Simulation summary

When polar orthorhombic ZrO2(110) with a LiAlGe(110) overlayer is calculated with r2SCAN+rVV10 with HSE06 band edges, the valence band discontinuity ΔEv (positive if higher in LiAlGe) is 4.93 eV and the conduction band discontinuity ΔEc (positive if higher in LiAlGe) is -0.25 eV.
When C2/m MnPS3(001) on P63/m Si3N4(10-10) is calculated with r2SCAN+rVV10 with HSE06 band edges, the valence band discontinuity ΔEv (positive if higher in MnPS3) is -0.31 eV and the conduction band discontinuity ΔEc (positive if higher in MnPS3) is -3.11 eV.
We ran r2SCAN+rVV10 with HSE06 band edges on ZnGeAs2(110) with an AgInS2(110) overlayer (remark: not checked against measurements) and found that its valence band discontinuity ΔEv (positive if higher in AgInS2) is -0.99 eV and its conduction band discontinuity ΔEc (positive if higher in AgInS2) is -0.56 eV.
We ran HSE06 hybrid DFT on ZnSnAs2(110) with a ZnSnP2(110) overlayer (remark: not checked against measurements) and found that its valence band discontinuity ΔEv (positive if higher in ZnSnP2) is -0.45 eV and its conduction band discontinuity ΔEc (positive if higher in ZnSnP2) is 0.61 eV.
We ran r2SCAN+rVV10 with HSE06 band edges on ScAlN2(010) [wurtzite (10-10)] with a BP(100) overlayer and found that its valence band discontinuity ΔEv (positive if higher in BP) is 2.31 eV and its conduction band discontinuity ΔEc (positive if higher in BP) is 0.05 eV.
We ran r2SCAN+rVV10 with HSE06 band edges on P42/mnm MgF2(110) on P63mc CdS(10-10) and found that its valence band discontinuity ΔEv (positive if higher in MgF2) is -4.11 eV and its conduction band discontinuity ΔEc (positive if higher in MgF2) is 3.33 eV.
When SnSe(010) (Cmcm) with a SrN6(001) overlayer is calculated with r2SCAN+rVV10 with HSE06 band edges, the valence band discontinuity ΔEv (positive if higher in SrN6) is -3.71 eV and the conduction band discontinuity ΔEc (positive if higher in SrN6) is 0.71 eV.
We ran r2SCAN+rVV10 with HSE06 band edges on R-3m RbNdS2(10-11) on P21/c Ba3P14(10-1) (remark: 4f levels left out) and found that its valence band discontinuity ΔEv (positive if higher in RbNdS2) is -0.62 eV and its conduction band discontinuity ΔEc (positive if higher in RbNdS2) is 0.02 eV.